NaAgO in I4/mmm was studied in HSE, where its theoretical minimum direct band gap equals 2.64 eV. RbLuF4 in P4/mmm was studied in HSE, where its theoretical minimum direct band gap equals 8.25 eV, its crystal density equals 5.85 g cm⁻³ and its ΔE vs. competing phases equals 48 meV atom⁻¹. Within HSE, B2 Hg1 S4 in P-1, No. 2 is found to have a theoretical minimum direct band gap of 3.70 eV. Be1 Mn4 Se5 in I-4, No. 82 was studied in HSE, where its theoretical minimum direct band gap equals 3.14 eV.